(100) Y2RhNiAl surface (space group Imm2), film 4.1 angstroms in thickness / LDA (remark: doubtful: it includes the strain energy of another functional's geometry) / specific surface energy: 1.65 J/m²
PtSeO4 (space group Cmcm) / HSE06 / a: 6.511 Å / lattice parameter b: 6.905 Å / lattice parameter c: 6.362 Å / theoretical density: 7.850 g cm⁻³ / average nearest-neighbour interatomic distance: 1.844 Å / Se–neighbour distance averaged over the 2 closest atoms: 1.682 Å
(001) Au4Ag3In2 surface (space group C2/m), film 8.4 angstroms in thickness / HSEsol (remark: doubtful: it includes the strain energy of another functional's geometry) / specific surface energy: 1.10 J/m²
TaVAl6 (space group P4/mmm), Zr-for-Ta substitution (Zr_{Ta}), 1 in every 4 substituted / PET-OMAD-S (machine-learned potential) / substitution energy: -0.55 eV
Ba2Y2Bi2S (space group I4/mmm) / PBEsol / heat of formation: -1.25 eV atom⁻¹
CaBi2F8 (space group I4/mmm), (100) surface, 8.4 Å film / PBEsol / specific surface energy: 0.36 J/m²
Ga2AlSb3 (space group Pmm2), neutral Ga-on-Sb antisite (site 1 of 4), 24-atom cell / SOGGA11 (remark: doubtful) / net spin magnetization integrated over the cell: 0.264 μ_B / largest atomic spin magnetic moment: 0.032 μ_B
Zr3Ti3NbN7 (space group R3m), Hf substituting for Zr (site 2 of 3), 16.7% Hf / r2SCAN+SOC / density of states N(E) averaged over approximately E_F ± 0.4 eV: 0.388 states/eV per atom
(010) double perovskite MgLa2PtO6 surface, film 8.5 angstroms in thickness / HSE06 / ionization potential (IP): 6.03 eV
Mn3Ga2Al2, (100) film, about 8 Å thick (on the ordered crystal's own axes), with In for the outermost Al / PBEsol / magnetization M: 1.07 μB per atom
Co2Cu5 (space group C2/m) / PET-OMat-S (machine-learned potential) / incompressibility: 156 GPa
MgIn2VO6 (space group R3) / PBEsol+DMFT / largest lasting magnetic moment of any d shell in the paramagnetic regime: 0.984 μ_B / largest instantaneous d-shell magnetic moment: 1.512 μ_B
CrMo2Co5 (space group Cmmm) / r2SCAN (remark: doubtful: the cell and its end members may not have kept one structure) / enthalpy of mixing ΔH_mix from the Cmmm end members Cr3Co5 and Mo3Co5: -10.17 meV atom⁻¹
Hf2Nb4CN5 (space group P3m1), neutral missing Nb atom (v_{Nb}) (site 1 of 4), pure-element reservoirs, 48-atom supercell / r2SCAN / defect formation enthalpy ΔH_f: 4.20 eV
Ti12Mo2FeNi (space group Cmmm) / PBEsol / volume per atom: 15.3 Å^3/atom
Ga5AlN5As (space group P3), In-for-Ga substitution (In_{Ga}) (site 3 of 3), 20% In substitution / PBEsol / threshold energy for strong absorption (10 per micrometer): 3.033 eV / reflectance R at λ = 589 nm: 24.78 % / n at 589 nm: 2.970 / imaginary part of the refractive index at 589 nm: 0.184 / n at 193 nm: 2.351 / imaginary part of the refractive index at 193 nm: 1.886
V2CrGaO6 (space group R3), neutral interstitial vanadium, 40-site supercell / HSE06 / calculated E_gap (HOMO-LUMO): 0.564 eV / net spin magnetization integrated over the cell: 9 μ_B / largest atomic spin magnetic moment: 2.493 μ_B
LiMgPdSn (space group F-43m), In substituting for Mg, 25% In / WC / density of states N(E) averaged over approximately E_F ± 0.4 eV: 0.234 states/eV per atom
Ta4Mo3 (space group R-3m), neutral Mo on the Ta site (Mo_{Ta}) (site 2 of 2), 28-site supercell / optB88-vdW / density of states N(E) averaged over approximately E_F ± 0.4 eV: 0.715 states/eV per atom
(010) SrNiF4 surface (space group Cmc2_1), film 14.3 angstroms in thickness / LDA (remark: not the ground state) / largest atomic spin magnetic moment: 1.670 μ_B
WTi2VC4 (space group R-3m), Zr-for-W substitution (Zr_{W}), 1 in every 4 substituted / r2SCAN / a: 3.046 Å / lattice parameter c: 29.86 Å / average distance from the dopant site to its 6 nearest neighbors: 2.231 Å / relative change in mean atomic volume: 1.563 %
Zr5Ru4Ni (space group P4/mmm) / LDA / density of states N(E) averaged over approximately E_F ± 0.2 eV: 0.633 states/eV per atom
(101) Zr5Te4 surface (space group I4/m), film 7.2 angstroms in thickness / r2SCAN / density of states N(E) averaged over approximately E_F ± 0.2 eV: 0.839 states/eV per atom
MgMoF6 (space group R-3), neutral Mg vacancy, 32-atom cell / MGGAC / density of states N(E) averaged over approximately E_F ± 0.4 eV: 0.387 states/eV per atom / degree of spin polarisation around E_F: 99.92 % / net spin magnetization integrated over the cell: 6.001 μ_B / largest atomic spin magnetic moment: 1.895 μ_B
Pt2AgS4 (space group I4_1/amd), Br-for-S substitution (Br_{S}), 1 in every 16 substituted / PET-OMAD-S (machine-learned potential) / substitution energy: 1.00 eV
ScTaO4 (scandium tantalate) (space group P2_1) / MACE-MPA-0 (machine-learned potential) / volume per atom: 11.2 Å^3/atom
LiSr2RuO6 (space group Fm-3m), neutral missing Ru atom (v_{Ru}), pure-element reservoirs, 40-atom supercell / PBEsol / defect formation enthalpy ΔH_f: 12.66 eV
(11-20) CoAg2Cu surface (space group R3m), film 8.1 angstroms in thickness / HSE06 / calculated band gap: 0.00 eV
Ca3Sn (space group P63/mmc), (0001) surface, 5.6 Å film / optB88-vdW / vacuum work function: 3.11 eV
NbFeS5 (space group P2_1/m), isolated sheet, 1L / HSE06 (remark: doubtful: it includes the strain energy of another functional's geometry) / heat of formation: -0.62 eV atom⁻¹
InGa3As4 (space group P3m1), neutral missing Ga atom (v_{Ga}) (site 2 of 3), pure-element reservoirs, 32-atom supercell / PET-MAD-S 1.6 (machine-learned potential) / defect formation enthalpy ΔH_f: 3.60 eV
BaZnP (space group C2/m) / PBEsol / calculated band gap: 0.00 eV